Computed values

InZnSr2N (P2_1/m) / r2SCAN+rVV10 / interband ε2 (3 eV) 5.4 / interband ε2 (5 eV) 5.3